DFT results

r2SCAN gives P at the Σ7 (0001) twist grain boundary in hcp Ru (substituting for Ru, 2.26 solute atoms per nm²) a closest P-Ru approach of 2.29 Å, a Bader charge of the P solute of -0.27 e and an additional expansion perpendicular to the boundary plane vs. the clean boundary of -0.03 Å.
r2SCAN predicts that substitutional P on the Ru site at the Σ5(210)[001] symmetric tilt grain boundary of CsCl-type RuAl (0.84 solute atoms per nm²) has a closest P-Ru approach of 2.29 Å, a closest P-Al approach of 2.58 Å and an additional expansion perpendicular to the boundary plane vs. the clean boundary of -0.02 Å.